Calculated properties

We ran DFT-PBEsol on Au5Zn3 (P4/mmm) (at 5 GPa) and found that its density of states within about 0.2 eV of the Fermi energy is 0.235 states/eV per atom.
When L12 CrPt₃ is calculated with rev-vdW-DF2, the density of states within about 0.2 eV of the Fermi energy is 1.236 states/eV per atom, the average Fermi velocity is 2.879 10⁵ m/s, the spin polarization around the Fermi energy is 57.62 %, the modulus of rigidity (Hill average) is 104.3 GPa, the E_VRH is 274.4 GPa and the C11 is 355.6 GPa.